Computed values

4H-carborundum (P6_3mc, no. 186), (Ti_Si + C_i) complex, 4H polytype, charge -1, spin 1/2, on the quasi-cubic site of Si, about Cs symmetry, nucleus: C with 4 Si at 1.83 to 1.90 Å, 2.61 Å from the atom with the most spin, mean of 2 alike by PBEsol on HSE06 geometries -> A_iso(¹³C) 21.0 MHz, dipolar part of the ¹³C hyperfine interaction, (A∥ − A_iso)/2 2.17 MHz, integrated spin magnetization in the atom's Voronoi volume 0.023 electrons
2H-phase WSe2 (P63/mmc) with 6.25% substitution of Br for Se (dopant density 2.0×10²¹ cm⁻³), bulk layered crystal, periodic array of neutral dopants, at the undoped r2SCAN+rVV10 lattice, no spin-orbit coupling by TASK on r²SCAN+rVV10 geometries (remark: the same calculation in HSE06 missed its lab check) -> Drude effective mass of the dopant-free host with as many conduction electrons, modelled with rigid bands 0.641 m0, unscreened Drude plasma frequency of the pure host with equivalent rigid-band electron doping 2.08 eV